Simulation summary

Compound & Space group & System & Functional & Interstitial hydrogen binding energy [eV] & Relaxation volume Ω_rel of an interstitial hydrogen atom [Å³] & net cell magnetic moment change ΔM for one added H atom [Bohr magnetons] \\
\hline
UNiSb₂ & P4/nmm, tetragonal & H interstitial defect (Hᵢ) & DFT (r2SCAN) & -0.46 & 7.4 & 0.21 \\